Calculated properties

Compound & Space group & Case & Functional & Remark & Principal titanium-47 hyperfine parameter closest to zero [MHz] & Principal titanium-47 hyperfine parameter of intermediate magnitude [MHz] & Largest-magnitude principal value of the ⁴⁷Ti hyperfine tensor [MHz] & Core contribution to A_iso(⁴⁷Ti) [MHz] \\
\hline
wurtzite AlN & P6₃mc, #186 & (Zn_Al–Ti_Al) defect complex, charge +1, spin 1/2, about Cs symmetry, nucleus: Ti with 4 N at 1.89 to 1.93 Å, part of the defect, 4.95 Å from the atom with the most spin & DFT-HSE06 & transition-metal guests' couplings missed their lab check & -1.83 & -1.96 & -2.50 & 0.05 \\